Simulation summary

an isolated pair of neutral V and Ba atoms, lowest electronic state found, spin-unrestricted | scalar-relativistic LDA (remark: unlike r2SCAN's) | net number of unpaired spins (1.8 Å apart) 3
single gas-phase pair of neutral Nb and Os atoms, lowest unrestricted SCF solution located | scalar-relativistic CCSD(T) (remark: unlike r2SCAN's) | net number of unpaired spins (0.8 Å apart) 1 | net number of unpaired spins (2 Å apart) 3
single gas-phase pair of neutral Ar and As atoms, lowest unrestricted SCF solution located | scalar-relativistic r2SCAN | net number of unpaired spins (1.1 Å apart) 1 | net number of unpaired spins (1.2 Å apart) 1 | net number of unpaired spins (1.3 Å apart) 1 | net number of unpaired spins (1.4 Å apart) 1 | net number of unpaired spins (1.5 Å apart) 1 | net number of unpaired spins (1.6 Å apart) 1
an isolated pair of neutral K and Nb atoms, lowest electronic state found, spin-unrestricted | scalar-relativistic LDA (remark: unlike r2SCAN's) | net number of unpaired spins (0.3 Å apart) 4 | net number of unpaired spins (0.35 Å apart) 2 | net number of unpaired spins (0.6 Å apart) 0.00 | net number of unpaired spins (2 Å apart) 4
single gas-phase pair of neutral N and Ru atoms, lowest unrestricted SCF solution located | scalar-relativistic r2SCAN | net number of unpaired spins (1 Å apart) 1 | net number of unpaired spins (1.1 Å apart) 1 | net number of unpaired spins (1.2 Å apart) 1 | net number of unpaired spins (1.3 Å apart) 1 | net number of unpaired spins (1.4 Å apart) 1
single gas-phase pair of neutral He and Os atoms, lowest unrestricted SCF solution located | scalar-relativistic PBE0 (remark: unlike r2SCAN's) | net number of unpaired spins (0.8 Å apart) 2 | net number of unpaired spins (0.9 Å apart) 2 | net number of unpaired spins (1 Å apart) 2 | net number of unpaired spins (1.1 Å apart) 2 | net number of unpaired spins (1.2 Å apart) 2
single gas-phase pair of neutral P and Fe atoms, lowest unrestricted SCF solution located | scalar-relativistic Hartree-Fock (remark: unlike r2SCAN's) | net number of unpaired spins (1.5 Å apart) 5 | net number of unpaired spins (1.6 Å apart) 3 | net number of unpaired spins (1.8 Å apart) 3 | net number of unpaired spins (2 Å apart) 3
single gas-phase pair of neutral F and Ru atoms, lowest unrestricted SCF solution located | scalar-relativistic r2SCAN | net number of unpaired spins (0.5 Å apart) 3 | net number of unpaired spins (0.6 Å apart) 1 | net number of unpaired spins (0.7 Å apart) 1 | net number of unpaired spins (0.8 Å apart) 1 | net number of unpaired spins (0.9 Å apart) 1 | net number of unpaired spins (1 Å apart) 1
an isolated pair of neutral H and Na atoms, lowest electronic state found, spin-unrestricted | scalar-relativistic r2SCAN | net number of unpaired spins (1.2 Å apart) 0.00 | net number of unpaired spins (1.3 Å apart) 0.00 | net number of unpaired spins (1.4 Å apart) 0.00
single gas-phase pair of neutral O and Cs atoms, lowest unrestricted SCF solution located | scalar-relativistic r2SCAN | net number of unpaired spins (1.1 Å apart) 1 | net number of unpaired spins (1.2 Å apart) 1 | net number of unpaired spins (1.3 Å apart) 1 | net number of unpaired spins (1.4 Å apart) 1 | net number of unpaired spins (1.5 Å apart) 1 | net number of unpaired spins (1.6 Å apart) 1
single gas-phase pair of neutral Al and W atoms, lowest unrestricted SCF solution located | scalar-relativistic Hartree-Fock (remark: unlike r2SCAN's) | net number of unpaired spins (2.2 Å apart) 7 | net number of unpaired spins (2.4 Å apart) 7
single gas-phase pair of neutral F and Mg atoms, lowest unrestricted SCF solution located | scalar-relativistic r2SCAN | net number of unpaired spins (0.4 Å apart) 3 | net number of unpaired spins (0.45 Å apart) 1 | net number of unpaired spins (0.5 Å apart) 1 | net number of unpaired spins (0.6 Å apart) 1 | net number of unpaired spins (0.7 Å apart) 1 | net number of unpaired spins (0.8 Å apart) 1
an isolated pair of neutral K and Ca atoms, lowest electronic state found, spin-unrestricted | scalar-relativistic r2SCAN | net number of unpaired spins (1.2 Å apart) 1 | net number of unpaired spins (1.3 Å apart) 1 | net number of unpaired spins (1.4 Å apart) 1 | net number of unpaired spins (1.5 Å apart) 1 | net number of unpaired spins (1.6 Å apart) 1 | net number of unpaired spins (1.8 Å apart) 1
single gas-phase pair of neutral S and V atoms, lowest unrestricted SCF solution located | scalar-relativistic Hartree-Fock (remark: unlike r2SCAN's) | net number of unpaired spins (0.8 Å apart) 5 | net number of unpaired spins (1.2 Å apart) 5 | net number of unpaired spins (1.3 Å apart) 1 | net number of unpaired spins (1.4 Å apart) 1
single gas-phase pair of neutral Ca and Sr atoms, lowest unrestricted SCF solution located | scalar-relativistic r2SCAN | net number of unpaired spins (2.2 Å apart) 2 | net number of unpaired spins (2.4 Å apart) 2 | net number of unpaired spins (2.6 Å apart) 2 | net number of unpaired spins (2.8 Å apart) 2 | net number of unpaired spins (3.75 Å apart) 0.00 | net number of unpaired spins (4 Å apart) 0.00
single gas-phase pair of neutral O and Ge atoms, lowest unrestricted SCF solution located | scalar-relativistic PBE0 (remark: unlike r2SCAN's) | net number of unpaired spins (0.5 Å apart) 0.00
single gas-phase pair of neutral Mg and Rh atoms, lowest unrestricted SCF solution located | scalar-relativistic r2SCAN (remark: spin-contaminated, so the true ground state's may differ) | net number of unpaired spins (0.6 Å apart) 1 | net number of unpaired spins (2.2 Å apart) 1
single gas-phase pair of neutral Ga and As atoms, lowest unrestricted SCF solution located | scalar-relativistic Hartree-Fock (remark: unlike r2SCAN's) | net number of unpaired spins (1.8 Å apart) 2
single gas-phase pair of neutral Zn and Ir atoms, lowest unrestricted SCF solution located | scalar-relativistic Hartree-Fock (remark: unlike r2SCAN's) | net number of unpaired spins (1.6 Å apart) 3 | net number of unpaired spins (1.8 Å apart) 3
single gas-phase pair of neutral C and Cu atoms, lowest unrestricted SCF solution located | scalar-relativistic LDA (remark: unlike r2SCAN's) | net number of unpaired spins (1.4 Å apart) 1 | net number of unpaired spins (1.5 Å apart) 1
isolated neutral Li–Li atom pair, lowest unrestricted SCF solution located | scalar-relativistic CCSD(T) (remark: unlike r2SCAN's) | net number of unpaired spins (0.5 Å apart) 0.00 | net number of unpaired spins (0.6 Å apart) 0.00
single gas-phase pair of neutral Rb and Cd atoms, lowest unrestricted SCF solution located | scalar-relativistic PBE0 (remark: unlike r2SCAN's) | net number of unpaired spins (0.4 Å apart) 1
an isolated pair of neutral Na and S atoms, lowest electronic state found, spin-unrestricted | scalar-relativistic CCSD(T) (remark: unlike r2SCAN's) | net number of unpaired spins (0.15 Å apart) 1 | net number of unpaired spins (0.25 Å apart) 1
single gas-phase pair of neutral Cr and I atoms, lowest unrestricted SCF solution located | scalar-relativistic r2SCAN (remark: spin-contaminated, so the true ground state's may differ) | net number of unpaired spins (0.35 Å apart) 1 | net number of unpaired spins (0.4 Å apart) 3